formula & space group & functional & remark & result \\
\hline
CrNi2Al3 & P4/mmm & DFT (PBEsol) & not the ground state & electronic density of states near the Fermi level (within about 0.4 eV) 0.636 states/eV per atom; max. atomic spin moment m_s 1.853 μB \\
NiGa3 & P42/mnm & PET-OMat-S (machine-learned potential) & without LO-TO splitting & ω_max(Γ) 281 cm-1 \\